Calculated properties

At the r²SCAN+DMFT at 600 K with a fixed double counting level, FeRh3Al4 (Im-3m) (double counting: fixed, bands: r2scan, kelvin: 600) shows a share of the density of states projected onto magnetic ions at the poorer gap edge in dynamical mean-field theory (0 if there is no gap or a wide band sets it) of 0.00 %.

At the r²SCAN+rVV10 level, PtSiSb$_{2}$ (C2/c) shows a V/N of 22.0 Å3/atom.

At the r²SCAN+U level, Mg$_{7}$Ni$_{2}$Mn$_{7}$O$_{16}$ (P$\bar{4}$2m) shows a formation energy per atom of -2.33 eV/atom.

At the r²SCAN level, NaAgSn$_{2}$F$_{10}$·2H$_{2}$O (P1) shows a formation energy per atom of -2.11 eV/atom.